Simulation summary

| Crystal | Case | Theory | Remark | Result |
|---|---|---|---|---|
| the reaction Ti(N(CH3)2)2Cl2* + Si* → Ti(N(CH3)2)2Cl* + SiCl* on Si-terminated C54-TiSi2(111) precovered with 8.8 Si per nm² | 1.82 nm² cell | rev-vdW-DF2 | this method missed its lab check on clean surfaces' barriers; the search may have missed a lower arrangement of the layer; the barrier may be too low, as DFT didn't follow the whole path; it binds differently on the clean surface; the clean surface's cell may differ in width | difference in gas-referenced transition-state energy between the covered and clean surfaces (covered − clean) 0.12 eV |
| gaseous Rh(iPr-amd)(CO) | name: carbonyl(N,N'-diisopropylacetamidinato)rhodium | G0W0@ωB97X-D3(BJ)//ωB97X-D3(BJ) | not checked against measurements | binding energy of occupied level 1 counted down from the HOMO, degenerate levels counted once 7.1 eV; binding energy of occupied level 2 counted down from the HOMO, degenerate levels counted once 7.1 eV; binding energy of occupied level 3 counted down from the HOMO, degenerate levels counted once 7.9 eV; binding energy of occupied level 4 counted down from the HOMO, degenerate levels counted once 8.8 eV; binding energy of occupied level 5 counted down from the HOMO, degenerate levels counted once 8.9 eV; binding energy of occupied level 6 counted down from the HOMO, degenerate levels counted once 10.2 eV |